{"formula": "amorphous InGaZnO_x (In/Ga/Zn molar ratio 5/1/6)", "case": "In atom (bonded to 6 O; 2.60 Å from the defect) at interstitial H (charge +1; as a hydroxyl; nearest metals Zn at 2.5 Å, Zn at 2.6 Å, In at 2.6 Å, In at 2.6 Å and In at 2.8 Å)", "xc": "LAK on r2SCAN geometries", "remark": "such values missed their lab check, which had only other elements; a learned potential made the glass; the sign means little, as η is near 1", "QCC C_Q for In-115 [MHz]": 152}
{"formula": "amorphous In-Ga mixed oxide with a molar In-to-Ga ratio of 2:1", "case": "In atom (bonded to 5 O; to 6 O without the defect; 2.82 Å from the defect) at interstitial H (charge +1; as a hydroxyl; nearest metals Ga at 2.5 Å, Ga at 2.6 Å, Ga at 2.6 Å, In at 2.8 Å and In at 2.9 Å)", "xc": "LAK on r2SCAN geometries", "remark": "such values missed their lab check, which had only other elements; a learned potential made the glass", "QCC C_Q for In-115 [MHz]": 265}
{"formula": "amorphous In-Ga-Zn oxide (In:Ga:Zn = 2:2:1)", "case": "In atom (bonded to 6 O; 3.49 Å from the defect) at interstitial H (charge -1; as H on metal; nearest metals In at 1.9 Å, In at 2.0 Å, Ga at 2.6 Å, Ga at 3.1 Å and In at 3.1 Å)", "xc": "HSE06 on r2SCAN geometries", "remark": "such values missed their lab check, which had only other elements; a learned potential made the glass; usually not the lowest form at this charge", "QCC C_Q for In-115 [MHz]": 225}
{"formula": "amorphous In-Ga-Zn oxide (In:Ga:Zn = 10:1:1)", "case": "In atom (bonded to 6 O; 3.74 Å from the defect) at interstitial H (charge -1; as a hydroxyl; nearest metals Zn at 2.3 Å, Ga at 2.4 Å, In at 2.6 Å, In at 2.6 Å and In at 2.9 Å)", "xc": "HSE06 on r2SCAN geometries", "remark": "such values missed their lab check, which had only other elements; a learned potential made the glass; it may ionize in a larger cell; metals trap two of the electrons, and in HSE06 such forms are almost never as stable as charge +1; includes a lasting rearrangement of the glass; the sign means little, as η is near 1", "QCC C_Q for In-115 [MHz]": 129}
{"formula": "amorphous In-Ga oxide (In:Ga = 3:1)", "case": "In atom (bonded to 5 O and 1 H; to 6 O without the defect; 2.03 Å from the defect) at an O vacancy holding two H (charge 0; as two H on metals; the missing O was bonded to 3 In; nearest metals In at 1.9 Å, In at 2.1 Å, In at 2.1 Å, In at 3.7 Å and In at 3.7 Å)", "xc": "LAK on r2SCAN geometries", "remark": "such values missed their lab check, which had only other elements; a learned potential made the glass", "QCC C_Q for In-115 [MHz]": -132}
{"formula": "amorphous In2O3 (a-In2O3)", "case": "In atom (bonded to 5 O at 2.07 to 2.21 Å), pristine structure from quench run 1", "xc": "HSE06 on r2SCAN geometries", "remark": "such values missed their lab check, which had only other elements; a learned potential made the glass", "QCC C_Q for In-115 [MHz]": 154}
{"formula": "amorphous InGaZnO_x (In/Ga/Zn molar ratio 1/1/4)", "case": "In atom (bonded to 6 O; to 5 O without the defect; 2.64 Å from the defect) at interstitial H (charge -1; as a hydroxyl; nearest metals Zn at 2.3 Å, In at 2.6 Å, Ga at 2.7 Å, In at 2.8 Å and Ga at 2.8 Å)", "xc": "r²SCAN", "remark": "such values missed their lab check, which had only other elements; a learned potential made the glass; it may ionize in a larger cell; metals trap two of the electrons, and in HSE06 such forms are almost never as stable as charge +1", "QCC C_Q for In-115 [MHz]": 222, "electric-field-gradient (EFG) asymmetry η": 0.56}
{"formula": "amorphous InGaZnO_x (In/Ga/Zn molar ratio 4/2/3)", "case": "In atom (bonded to 6 O at 2.12 to 2.25 Å), pristine structure from quench run 1", "xc": "HSE06 on r2SCAN geometries", "remark": "such values missed their lab check, which had only other elements; a learned potential made the glass", "QCC C_Q for In-115 [MHz]": 169}
{"formula": "amorphous In-Zn mixed oxide with a molar In-to-Zn ratio of 5:1", "case": "In atom (bonded to 5 O; to 6 O without the defect; 2.50 Å from the defect) at an O vacancy holding one H (charge +1; as H on metal; the missing O was bonded to 4 In; nearest metals In at 2.2 Å, In at 2.3 Å, In at 2.5 Å, In at 2.7 Å and Zn at 2.9 Å)", "xc": "LAK on r2SCAN geometries", "remark": "such values missed their lab check, which had only other elements; a learned potential made the glass; the sign means little, as η is near 1", "QCC C_Q for In-115 [MHz]": -232}
{"formula": "InGaZnO4 (amorphous, low density, 4.75 g/cm³)", "case": "In atom (bonded to 5 O and 1 H; to 5 O without the defect; 2.21 Å from the defect) at interstitial H (charge -1; as H on metal; nearest metals Ga at 1.6 Å, In at 2.2 Å, Zn at 3.5 Å, Zn at 3.8 Å and In at 4.0 Å)", "xc": "r²SCAN", "remark": "such values missed their lab check, which had only other elements; a learned potential made the glass; usually not the lowest form at this charge", "QCC C_Q for In-115 [MHz]": 218, "electric-field-gradient (EFG) asymmetry η": 0.82}
{"formula": "amorphous InGaZnO_x (In/Ga/Zn molar ratio 3/1/1)", "case": "In atom (bonded to 6 O; 2.80 Å from the defect) at an O vacancy holding one H (charge -1; as H on metal; the missing O was bonded to 3 In and 1 Ga; nearest metals Ga at 1.4 Å, In at 2.0 Å, In at 2.5 Å, In at 3.6 Å and Ga at 3.9 Å)", "xc": "HSE06 on r2SCAN geometries", "remark": "such values missed their lab check, which had only other elements; a learned potential made the glass; metals trap two of the electrons, and in HSE06 such forms are almost never as stable as charge +1", "QCC C_Q for In-115 [MHz]": 164}
{"formula": "amorphous InGaZnO_x (In/Ga/Zn molar ratio 4/1/1)", "case": "In atom (bonded to 5 O; to 6 O without the defect; 2.82 Å from the defect) at interstitial H (charge -1; as a hydroxyl; nearest metals In at 2.6 Å, In at 2.6 Å, Zn at 2.7 Å, In at 2.8 Å and In at 2.8 Å)", "xc": "HSE06 on r2SCAN geometries", "remark": "such values missed their lab check, which had only other elements; a learned potential made the glass; metals trap two of the electrons, and in HSE06 such forms are almost never as stable as charge +1", "QCC C_Q for In-115 [MHz]": -322}
{"formula": "amorphous InGaZnO_x (In/Ga/Zn molar ratio 1/1/2)", "case": "In atom (bonded to 5 O and 1 H; to 5 O without the defect; 2.14 Å from the defect) at an O vacancy holding one H (charge -1; as H on metal; the missing O was bonded to 1 In and 2 Zn; nearest metals Zn at 1.6 Å, Zn at 1.9 Å, In at 2.0 Å, Zn at 3.0 Å and Zn at 3.1 Å)", "xc": "LAK on r2SCAN geometries", "remark": "such values missed their lab check, which had only other elements; a learned potential made the glass; it may ionize in a larger cell; metals trap two of the electrons, and in HSE06 such forms are almost never as stable as charge +1; the sign means little, as η is near 1", "QCC C_Q for In-115 [MHz]": 250}
{"formula": "amorphous InGaZnO_x (In/Ga/Zn molar ratio 2/1/1)", "case": "In atom (bonded to 5 O; 3.46 Å from the defect) at interstitial H (charge -1; as H on metal; nearest metals Ga at 1.5 Å, In at 2.3 Å, In at 2.9 Å, In at 3.1 Å and In at 3.3 Å)", "xc": "r²SCAN", "remark": "such values missed their lab check, which had only other elements; a learned potential made the glass; usually not the lowest form at this charge; includes a lasting rearrangement of the glass", "QCC C_Q for In-115 [MHz]": -308, "electric-field-gradient (EFG) asymmetry η": 0.54}
{"formula": "amorphous In-Ga-Zn oxide (In:Ga:Zn = 5:1:3)", "case": "In atom (bonded to 6 O; to 5 O without the defect; 3.31 Å from the defect) at interstitial H (charge -1; as H on metal; nearest metals In at 1.8 Å, In at 2.1 Å, Zn at 2.3 Å, In at 3.2 Å and In at 3.3 Å)", "xc": "LAK on r2SCAN geometries", "remark": "such values missed their lab check, which had only other elements; a learned potential made the glass; usually not the lowest form at this charge; includes a lasting rearrangement of the glass", "QCC C_Q for In-115 [MHz]": 181}
{"formula": "amorphous In-Zn oxide (In:Zn = 1:1)", "case": "In atom (with a share of the trapped electrons; neighbours O at 2.11, 2.26 and 2.28 Å; nearest metal In at 3.06 Å; 1.67 Å from the defect) at an O vacancy (charge 0; the missing O was bonded to 4 In; nearest metals In at 1.7 Å, In at 2.2 Å, In at 2.3 Å, In at 2.6 Å and Zn at 3.1 Å)", "xc": "LAK on r2SCAN geometries", "remark": "such values missed their lab check, which had only other elements; a learned potential made the glass; includes a lasting rearrangement of the glass", "QCC C_Q for In-115 [MHz]": 276, "electric-field-gradient (EFG) asymmetry η": 0.53}
{"formula": "amorphous InGaZnO_x (In/Ga/Zn molar ratio 1/3/2)", "case": "In atom (bonded to 5 O at 2.03 to 2.40 Å), pristine structure from quench run 1", "xc": "r2SCAN with semicore states", "remark": "such values missed their lab check, which had only other elements; a learned potential made the glass", "QCC C_Q for In-115 [MHz]": -287}
{"formula": "amorphous InGaZnO_x (In/Ga/Zn molar ratio 2/3/1)", "case": "In atom (bonded to 5 O; 3.44 Å from the defect) at an O vacancy holding two H (charge 0; as two H on metals; the missing O was bonded to 2 In, 1 Ga and 1 Zn; nearest metals In at 1.8 Å, Ga at 2.1 Å, Zn at 2.4 Å, In at 2.4 Å and In at 3.4 Å)", "xc": "HSE06 on r2SCAN geometries", "remark": "such values missed their lab check, which had only other elements; a learned potential made the glass", "QCC C_Q for In-115 [MHz]": -168}
{"formula": "amorphous In-Zn mixed oxide with a molar In-to-Zn ratio of 1:3", "case": "In atom (bonded to 6 O at 2.11 to 2.38 Å), pristine structure from quench run 2", "xc": "LAK on r2SCAN geometries", "remark": "such values missed their lab check, which had only other elements; a learned potential made the glass", "QCC C_Q for In-115 [MHz]": 228}
{"formula": "amorphous InGaZnO_x (In/Ga/Zn molar ratio 2/1/2)", "case": "In atom (bonded to 4 O at 2.02 to 2.17 Å), pristine structure from quench run 2", "xc": "r2SCAN with semicore states", "remark": "such values missed their lab check, which had only other elements; a learned potential made the glass", "QCC C_Q for In-115 [MHz]": 377}
{"formula": "amorphous InGaZnO_x (In/Ga/Zn molar ratio 3/1/2)", "case": "In atom (bonded to 5 O at 2.08 to 2.23 Å) (the lower in coupling of 2 such), pristine structure from quench run 1", "xc": "r²SCAN", "remark": "such values missed their lab check, which had only other elements; a learned potential made the glass", "QCC C_Q for In-115 [MHz]": -130, "electric-field-gradient (EFG) asymmetry η": 0.65}
{"formula": "amorphous In-Zn mixed oxide with a molar In-to-Zn ratio of 1:2", "case": "In atom (bonded to 4 O; 3.75 Å from the defect) at interstitial H (charge -1; as H on metal; nearest metals Zn at 1.7 Å, Zn at 1.8 Å, In at 2.1 Å, Zn at 3.1 Å and Zn at 3.7 Å)", "xc": "HSE06 on r2SCAN geometries", "remark": "such values missed their lab check, which had only other elements; a learned potential made the glass; usually not the lowest form at this charge", "QCC C_Q for In-115 [MHz]": 255}
{"formula": "amorphous In-Zn mixed oxide with a molar In-to-Zn ratio of 1:5", "case": "In atom (bonded to 5 O at 2.03 to 2.27 Å), pristine structure from quench run 1", "xc": "r2SCAN with semicore states", "remark": "such values missed their lab check, which had only other elements; a learned potential made the glass", "QCC C_Q for In-115 [MHz]": -345}
{"formula": "amorphous InGaZnO_x (In/Ga/Zn molar ratio 1/2/1)", "case": "In atom (with a share of the trapped electrons; neighbours O at 2.14, 2.17, 2.23 and 2.61 Å; nearest metal Zn at 2.66 Å; 2.4 Å from the defect) at interstitial H (charge -1; as a hydroxyl; nearest metals Ga at 2.3 Å, In at 2.4 Å, Ga at 2.6 Å, Zn at 2.6 Å and In at 2.6 Å)", "xc": "r²SCAN", "remark": "such values missed their lab check, which had only other elements; a learned potential made the glass; metals trap two of the electrons, and in HSE06 such forms are almost never as stable as charge +1; includes a lasting rearrangement of the glass", "QCC C_Q for In-115 [MHz]": -370, "electric-field-gradient (EFG) asymmetry η": 0.36}
{"formula": "amorphous InGaZnO_x (In/Ga/Zn molar ratio 3/2/1)", "case": "In atom (bonded to 5 O; 2.91 Å from the defect) at interstitial H (charge -1; as a hydroxyl; nearest metals Ga at 2.4 Å, Zn at 2.6 Å, In at 2.7 Å, Ga at 2.8 Å and In at 2.9 Å)", "xc": "HSE06 on r2SCAN geometries", "remark": "such values missed their lab check, which had only other elements; a learned potential made the glass; it may ionize in a larger cell; metals trap two of the electrons, and in HSE06 such forms are almost never as stable as charge +1", "QCC C_Q for In-115 [MHz]": 112}
{"formula": "amorphous In-Zn mixed oxide with a molar In-to-Zn ratio of 2:1", "case": "In atom (bonded to 6 O; 3.48 Å from the defect) at an O vacancy holding one H (charge +1; as H on metal; the missing O was bonded to 4 In; nearest metals In at 2.1 Å, In at 2.2 Å, In at 2.6 Å, In at 3.0 Å and In at 3.5 Å)", "xc": "HSE06 on r2SCAN geometries", "remark": "such values missed their lab check, which had only other elements; a learned potential made the glass; the sign means little, as η is near 1", "QCC C_Q for In-115 [MHz]": 194}
{"formula": "amorphous In-Ga-Zn oxide (In:Ga:Zn = 1:3:6)", "case": "In atom (bonded to 5 O; 2.89 Å from the defect) at an O vacancy holding two H (charge 0; as two H on metals; the missing O was bonded to 1 Ga and 3 Zn; nearest metals Zn at 2.0 Å, Zn at 2.1 Å, Ga at 2.6 Å, Zn at 2.8 Å and Zn at 3.3 Å)", "xc": "HSE06 on r2SCAN geometries", "remark": "such values missed their lab check, which had only other elements; a learned potential made the glass", "QCC C_Q for In-115 [MHz]": -254}
{"formula": "amorphous In-Ga-Zn oxide (In:Ga:Zn = 2:1:3)", "case": "In atom (bonded to 6 O; 3.07 Å from the defect) at interstitial H (charge -1; as H on metal; nearest metals Zn at 1.6 Å, Zn at 1.9 Å, Zn at 2.8 Å, Zn at 3.0 Å and In at 3.1 Å)", "xc": "HSE06 on r2SCAN geometries", "remark": "such values missed their lab check, which had only other elements; a learned potential made the glass; the structure isn't a minimum in HSE06; usually not the lowest form at this charge", "QCC C_Q for In-115 [MHz]": -253}